Calculated properties

Au<sub>2</sub>MgSr (R-3m), 197Au Mössbauer resonance
functional: r2SCAN meta-GGA
Mössbauer quadrupole splitting of gold: 1.94 mm/s
V<sub>zz</sub>(Au): 18.3 ×10²¹ V/m²
EFG asymmetry (Au): 0.00

BaPd<sub>2</sub>S<sub>4</sub>Sn (C2)
functional: r2SCAN shifted to the HSE06 gap
α<sub>dir</sub>(589 nm): 46 per μm

α-NaFeO2-type HfN<sub>2</sub>Sr, O incorporated on the N sublattice, at the allowed chemical potentials that minimize its formation energy
functional: r2SCAN with HSE06 band edges
remark: further charges may be stable
ΔE<sub>f</sub>(q = +1) with the Fermi energy at the VBM: -1.15 eV
ΔE<sub>f</sub>(q = 0) with the Fermi energy at the VBM: 0.04 eV

LiBaPt2Sn2 (P-3m1)
functional: r2SCAN meta-GGA
V<sub>zz</sub>(Pt): 11.1 ×10²¹ V/m²

Al<sub>4</sub>Au<sub>4</sub>Pd<sub>5</sub> (I4/m)
functional: r2SCAN meta-GGA
V<sub>zz</sub>(Au): 4.16 ×10²¹ V/m²
EFG asymmetry (Au): 0.58
modulus of the gold nuclear quadrupole coupling e²Qq/h: 55.0 MHz
highest NQR transition frequency for Au: 29.0 MHz

CrFe<sub>2</sub>Pd<sub>8</sub> (C2/m)
functional: r2SCAN + SOC
orbital moment μ<sub>L</sub> of Cr for b-axis magnetisation: 0.013 μB
orbital moment μ<sub>L</sub> of Fe for b-axis magnetisation: 0.059 μB
Cr orbital magnetic moment (spin quantization axis along [0.06 0 1]): 0.009 μB
Fe orbital magnetic moment (spin quantization axis along [0.06 0 1]): 0.061 μB

BaGa<sub>12</sub>Ir<sub>6</sub> (R-3m), 193Ir Mössbauer resonance
functional: r2SCAN meta-GGA
Mössbauer quadrupole splitting of iridium: -1.61 mm/s
V<sub>zz</sub>(Ir): -9.40 ×10²¹ V/m²
EFG asymmetry (Ir): 0.84

V2NiRh5 (I4/mmm)
functional: r2SCAN + SOC
anisotropy constant K: 0.15 MJ/m³
anisotropy energy E<sub>ani</sub>: 0.095 meV per magnetic atom

HfMg<sub>14</sub>Sn (Amm2)
functional: r2SCAN meta-GGA
number of interstitial electrons per formula unit: 0.47

AuSc<sub>2</sub>Se (R-3m)
functional: r2SCAN meta-GGA
V<sub>zz</sub>(Au): -39.8 ×10²¹ V/m²
EFG asymmetry (Au): 0.00

AuLaNiSn<sub>2</sub> (P4/nmm), 197Au Mössbauer resonance
functional: r2SCAN meta-GGA
Mössbauer quadrupole splitting of gold: -1.49 mm/s
V<sub>zz</sub>(Au): -14.1 ×10²¹ V/m²
EFG asymmetry (Au): 0.00

IrSbS (Pbca), P on S's site
functional: HSE06 hybrid DFT
remark: further charges may be stable
(+/-) transition level above the valence band: 0.50 eV
(+/-) transition level below the conduction band: 1.59 eV

CrNb<sub>3</sub>O<sub>24</sub>P<sub>6</sub> (R3), temp. 300 K
functional: r2SCAN+U
median heat-carrier speed: 2.4 km s⁻¹

O<sub>4</sub>Rb<sub>2</sub>TbY (P-3m1), vanadium incorporated on the Y sublattice, at the allowed chemical potentials that minimize its formation energy
functional: r2SCAN with HSE06 band edges
ΔE<sub>f</sub>(q = +2) with the Fermi energy at the VBM: -2.60 eV
ΔE<sub>f</sub>(q = +1) with the Fermi energy at the VBM: -0.36 eV
ΔE<sub>f</sub>(q = 0) with the Fermi energy at the VBM: 2.46 eV
ΔE<sub>f</sub>(q = -1) with the Fermi energy at the VBM: 6.37 eV

CaMnPdAs2 (I-4m2)
functional: r2SCAN + SOC
Mn orbital moment for magnetization along the c axis: 0.013 μB
As orbital moment for magnetization along the c axis: 0.001 μB
Mn orbital moment for magnetization along the a axis: 0.015 μB
As orbital moment for magnetization along the a axis: 0.002 μB

SrMg2Au2Ga2 (R-3m)
functional: r2SCAN meta-GGA
V<sub>zz</sub>(Au): 17.1 ×10²¹ V/m²
EFG asymmetry (Au): 0.00
modulus of the gold nuclear quadrupole coupling e²Qq/h: 226 MHz
highest NQR transition frequency for Au: 113 MHz

GaInO<sub>5</sub>Zn<sub>2</sub> (P6<sub>3</sub>/mmc), p-type carriers
functional: r2SCAN + SOC
max. power factor/τ (T = 300 K): 17 ×10¹⁰ W/(m K² s)
max. power factor/τ (T = 600 K): 35 ×10¹⁰ W/(m K² s)
max. power factor/τ (T = 900 K): 45 ×10¹⁰ W/(m K² s)

amorphous Nb0.8Ba0.2O2.2 on monolayer WS2
functional: r2SCAN meta-GGA
remark: a learned potential made the glass; this method failed its lab check
insulator density: 4.110 g/cc
optical permittivity of the dielectric: 3.652

Bi<sub>3</sub>SbTe<sub>6</sub> (R-3m), Se incorporated on the Te sublattice, 3a position (0, 0, 0), optimal growth conditions for forming this defect
functional: r2SCAN+rVV10 with HSE06 band edges
ΔE<sub>f</sub>(q = 0) with the Fermi energy at the VBM: 0.11 eV

NiOsSb<sub>2</sub>Ti<sub>2</sub> (I-42d)
functional: r2SCAN meta-GGA
V<sub>zz</sub>(Os): 1.52 ×10²¹ V/m²
EFG asymmetry (Os): 0.00
modulus of the osmium nuclear quadrupole coupling e²Qq/h: 31.6 MHz
highest NQR transition frequency for Os: 15.8 MHz

NbP(001) on Ru<sub>4</sub>Si<sub>3</sub>(001)
functional: r2SCAN+rVV10
remark: the work of separation and contact potential missed their lab checks
ideal work of separation (W<sub>sep</sub>): 3.13 J m⁻²
ΔΦ (NbP relative to Ru<sub>4</sub>Si<sub>3</sub>): 0.05 eV

BGa<sub>7</sub>N<sub>8</sub> (Cm), Mg incorporated on the Ga sublattice, Wyckoff position 4b at (0.34, 0.24, 0.17), most favourable chemical potential limit for the defect
functional: r2SCAN with HSE06 band edges
E<sub>form</sub> (E<sub>F</sub> at midgap): 0.63 eV

FeRu<sub>4</sub>Ti<sub>5</sub> (P4/mmm)
functional: r2SCAN + SOC
Fe orbital moment for magnetization along the c axis: 0.023 μB
Fe orbital moment for magnetization along the a axis: 0.023 μB

La/InAlAs<sub>2</sub>(001) interface
functional: r2SCAN meta-GGA
interface energy E<sub>int</sub>: -3.50 J m⁻²

51R-SiC (R3m), holes
functional: r2SCAN + SOC
thermoelectric power at 900 K and a carrier density of 1e+18 cm⁻³: 741 uV/K
thermoelectric power at 900 K and a carrier density of 1e+19 cm⁻³: 543 uV/K
thermoelectric power at 900 K and a carrier density of 1e+20 cm⁻³: 346 uV/K
thermoelectric power at 900 K and a carrier density of 1e+21 cm⁻³: 159 uV/K

Lu(OH)2Cl (P21/m), at 300 K
functional: r2SCAN+rVV10
percentage contribution of four-phonon processes to the scattering of heat-carrying phonons: 8
coherences' conductivity κ<sub>C</sub> as a percentage of total lattice thermal conductivity: 4

Fe3Rh4Ir (Pmma), 193Ir Mössbauer spectrum
functional: r2SCAN meta-GGA
Mössbauer quadrupole splitting of iridium: -0.73 mm/s
V<sub>zz</sub>(Ir): -4.45 ×10²¹ V/m²
EFG asymmetry (Ir): 0.64

Cl<sub>6</sub>CrNi (P-31m)
functional: HSE06 hybrid DFT
maximum magnitude of the atomic-sphere moment μ(Cr): 2.81 μB
maximum magnitude of the atomic-sphere moment μ(Ni): 1.26 μB

diamond-cubic Ge (Fd-3m), Al on Ge's site next to In on Ge's site
functional: HSE06 hybrid DFT
complex binding energy for Al<sub>Ge</sub>[-] + In<sub>Ge</sub>[-] + 2 h⁺ ⇌ (Al<sub>Ge</sub>–In<sub>Ge</sub>)[0] (positive means attraction): -0.19 eV
complex binding energy for Al<sub>Ge</sub>[-] + In<sub>Ge</sub>[-] + h⁺ ⇌ (Al<sub>Ge</sub>–In<sub>Ge</sub>)[-] (positive means attraction): -0.30 eV
complex binding energy for Al<sub>Ge</sub>[-] + In<sub>Ge</sub>[-] ⇌ (Al<sub>Ge</sub>–In<sub>Ge</sub>)[2-] (positive means attraction): -0.71 eV

GaLaSr (Cmcm)
functional: r2SCAN meta-GGA
modulus of the lanthanum nuclear quadrupole coupling e²Qq/h: 42.8 MHz
highest NQR transition frequency for La: 9.04 MHz
V<sub>zz</sub>(Ga): -3.76 ×10²¹ V/m²
EFG asymmetry (Ga): 0.12
modulus of the gallium nuclear quadrupole coupling e²Qq/h: 15.5 MHz
highest NQR transition frequency for Ga: 7.79 MHz

AuC<sub>2</sub>Rb (P4/mmm)
functional: r2SCAN meta-GGA
modulus of the gold nuclear quadrupole coupling e²Qq/h: 1339 MHz
highest NQR transition frequency for Au: 670 MHz
V<sub>zz</sub>(C): -4.44 ×10²¹ V/m²

Fe<sub>4</sub>VZr<sub>3</sub> (P4/mmm)
functional: r2SCAN + SOC
anisotropy constant K: -0.40 MJ/m³
anisotropy energy E<sub>ani</sub>: -0.064 meV per magnetic atom